Computed values

Mo1 N4 V3(11-20) surface in P-6m2, no. 187 by r2SCAN -> WF 4.88 eV
Ag4Au2Bi in Cmcm by r2SCAN -> root mean square Fermi velocity 8.87 10⁵ m/s, a-axis plasma frequency 5.61 eV, intraband plasma frequency for b-axis polarisation 5.36 eV, plasma frequency ωp along c 6.35 eV
Ni2 Si1 Sr1 in R-3m, no. 166 by isotropic Eliashberg theory in r2SCAN -> isotropic Migdal–Eliashberg critical temperature 0.0 K
As4 Mg1 in P41212, no. 92 by HSE06 -> calculated direct gap Eg^dir 1.48 eV
Hg2Cd2GeS6 in Cc, temperature: 300 by Boltzmann equation in the hybrid HSE06 -> mean phonon thermal conductivity at 300 K from Boltzmann transport with the HSE06 hybrid functional 0.88 W m-1 K-1, phonon thermal conductivity κph in the direction where it is lowest, from the Boltzmann equation with HSE06 at 300 K 0.68 W m-1 K-1, κph anisotropy ratio (max/min, 300 K, HSE06-BTE) 1.54, average fractional linewidth Γ/ω at T = 300 K from the HSE06 phonon BTE 4.32 %, wave-like tunneling fraction of κL at 300 K from the Boltzmann transport equation with HSE06 16.69 %
Zr3TaO3NS4 in C2/m by r2SCAN -> elastic shear modulus 89 GPa, E-modulus 229 GPa
Ba4 Ga12 Ge4 P6 Zn1 in I-43m, no. 217, temperature: 300 by Boltzmann equation in r2SCAN -> mean relative phonon linewidth at 300 K (BTE, r2SCAN) 1.56 %
Al4 Cu1 Ga1 Se8(001) surface in P-42m, no. 111 by r2SCAN -> IP 5.68 eV
Ga2 N4 Sr1 Zn2 in P4/m, no. 83 by r2SCAN -> ΔEf -0.50 eV/atom
Al4 Na1 O27 Re4 W3 in Pc, no. 7 by r2SCAN -> width of the transparency window above the lowest plasmon 1.31 eV, spectral width of the hyperbolic region 0.83 eV, CIELAB chroma 41, CIELAB lightness 57, CIE a* 16, b* 37
Al1 Ca3 Sb3 in Pnma, no. 62 by r2SCAN -> calculated band gap Eg 0.62 eV; vs lab value: band gap 0.65 eV
K2 Pr1 S4 Sb1 in P2/c, no. 13 by r2SCAN+rVV10 -> crystallographic density Dx 3.55 g/cm3, E_hull (compound itself excluded from the hull) 28 meV per atom
B8 V3 in Fmmm, no. 69 by r2SCAN -> bulk modulus K 260 GPa
Al6 Cs1 Ge2 Rb1 Sb4 in Pm, no. 6 by HSE06 -> ΔEf -0.25 eV/atom
V2S5 in P1 by HSE06 -> calculated band gap Eg 0.06 eV
Al4GeC4 in P63mc by r2SCAN -> cell volume per atom 11.7 A^3/atom
Mg3Ta2N5 in C2/m by r2SCAN -> crystallographic density Dx 8.18 g/cm3, cohesive energy (E_coh) 5.80 eV/atom, Fermi-level density of states 0.137 per eV per atom
In3GaS4 in R3m, (01-15) surface by r2SCAN+rVV10 (remark: may be polar) -> E_surf 0.50 J/m²
Al1 F1 O5 Se2 in P2/c, no. 13 by r2SCAN+D4 -> net magnetic moment μ 0.00 Bohr magnetons per atom
Ag1 Ca1 La1 S3(213) surface in Pnma, no. 62 by r2SCAN -> E_surf 0.69 J/m²
F6 Li2 Sn1 in P-31m, no. 162 by HSE06 -> calculated direct gap Eg^dir 7.85 eV
Au1 Cl6 Cs1 Si2 in Pa-3, no. 205 by r2SCAN -> net magnetic moment μ 0.00 Bohr magnetons per atom
Hf1 N4 Nb1 O1 Ta1 in Cmc21, no. 36 by r2SCAN -> cell volume per atom 13.2 A^3/atom
Ba1 Ge4 Hf4 O20 Sr3 in P2, no. 3 by r2SCAN -> elastic shear modulus 41 GPa, E-modulus 109 GPa
Er1 S2 Sr1 in R-3m, no. 166 by r2SCAN -> phonon-limited resistivity at 300 K along the most conductive direction (r2SCAN) 19.20 uOhm cm
Hg1 P8 Rb16 Zn4 in R-3m, no. 166, temperature: 300 by r2SCAN -> c-axis lattice thermal conductivity at 300 K from the Boltzmann transport equation with r2SCAN 0.37 W m-1 K-1
C4 Mo2 Ti2 V1(10-14) surface in P-3m1, no. 164 by PBEsol -> E_surf 2.17 J/m²
Cd1 Cu2 Ge1 S2 Se2 in C2, no. 5 by HSE06 -> calculated direct gap Eg^dir 1.27 eV, crystallographic density Dx 5.11 g/cm3, E_hull (compound itself excluded from the hull) 4 meV per atom
YSbTe4 in Pm by optB86b-vdW -> ΔEf -0.64 eV/atom
LiLaMg2 in F-43m by r2SCAN -> elastic shear modulus 21 GPa, E-modulus 53 GPa
Al1 Cu1 in Pm-3m, no. 221 by r2SCAN+rVV10 -> a-axis plasma frequency 7.28 eV, intraband plasma frequency for b-axis polarisation 7.28 eV, plasma frequency ωp along c 7.28 eV, largest principal plasma frequency 7.28 eV
Cu1 P3 Si2 in P31, no. 144 by TASK -> calculated TASK band gap indirectness (E_dir − Eg) 0.29 eV